harmonic transition-state theory on RPBE//rev-vdW-DF2 run on NH3* → NH2* + H* on Ir(211) already carrying 9.1 × 10¹⁴ NH/cm², simulation cell of 1.09 nm² in the surface plane finished: 200 °C forward rate constant, log10(k/s⁻¹) = -1.2, 300 °C forward rate constant, log10(k/s⁻¹) = 1.3, 400 °C forward rate constant, log10(k/s⁻¹) = 3.0, log10 of the reactive sticking probability at 300 °C, assuming no blocking by the layer = -13.4